Q: What does DFT-r2SCAN give for Ni2BeGa (P4/mmm)?
A: The ρ is 7.89 g cm⁻³, the formation energy with respect to competing phases is 54 meV atom⁻¹, the energy of cohesion is 4.35 eV atom⁻¹ and the density of states at the Fermi energy is 0.42 per eV per atom.

Q: What does DFT-r2SCAN give for KLa₂Mn₂O₇ (I4/mmm)?
A: The ρ is 5.91 g cm⁻³, the formation energy with respect to competing phases is 25 meV atom⁻¹, the energy of cohesion is 5.70 eV atom⁻¹ and the density of states at the Fermi energy is 0.07 per eV per atom.

Task: estimate the r²SCAN+rVV10 result for MgBe5As2Se3 (Imm2).
Answer: ρ 3.96 g cm⁻³, formation energy with respect to competing phases 73 meV atom⁻¹ and energy of cohesion 3.87 eV atom⁻¹

Task: estimate the DFT-r2SCAN result for Ag₆ZnBe₂Si₃Se₁₂ (I4̄).
Answer: ρ 5.32 g cm⁻³, formation energy with respect to competing phases 13 meV atom⁻¹ and energy of cohesion 3.42 eV atom⁻¹

Q: What does r²SCAN+rVV10 give for Sr₆CoAl₂Ta₃O₁₈ (Immm)?
A: The ρ is 6.97 g cm⁻³, the formation energy with respect to competing phases is -1 meV atom⁻¹ and the energy of cohesion is 6.61 eV atom⁻¹.

Task: estimate the DFT-r2SCAN result for LaY₂Zr₆N₉ (I4/mmm).
Answer: ρ 6.86 g cm⁻³, energy of cohesion 6.78 eV atom⁻¹ and density of states at the Fermi energy 0.291 per eV per atom

Q: What does DFT-r2SCAN give for LiNbO3-type ZnTiO₃ (R3c)?
A: The ρ is 5.22 g cm⁻³, the formation energy with respect to competing phases is 35 meV atom⁻¹ and the energy of cohesion is 5.56 eV atom⁻¹.
Experiment gives ZnTiO3 (R-3) a density of 5.12 g/cm³ (298 K).

Task: estimate the DFT-r2SCAN result for CaMnGe (P4/nmm).
Answer: ρ 4.34 g cm⁻³, formation energy with respect to competing phases -94 meV atom⁻¹ and energy of cohesion 3.69 eV atom⁻¹

Q: What does DFT-r2SCAN give for InGaO₃ (R3̄)?
A: The ρ is 6.94 g cm⁻³, the formation energy with respect to competing phases is 44 meV atom⁻¹ and the energy of cohesion is 4.68 eV atom⁻¹.

Task: estimate the r²SCAN+rVV10 result for Mg₄MnTe₄S (I4̄).
Answer: ρ 3.79 g cm⁻³, formation energy with respect to competing phases 36 meV atom⁻¹ and energy of cohesion 3.42 eV atom⁻¹

Q: What does DFT-r2SCAN give for orthorhombic Sr₂Si?
A: The ρ is 3.37 g cm⁻³, the formation energy with respect to competing phases is -35 meV atom⁻¹ and the energy of cohesion is 3.22 eV atom⁻¹.

Q: What does DFT-r2SCAN give for Na₂ZnPbSn₄ (P1)?
A: The ρ is 5.68 g cm⁻³, the formation energy with respect to competing phases is 25 meV atom⁻¹ and the energy of cohesion is 2.58 eV atom⁻¹.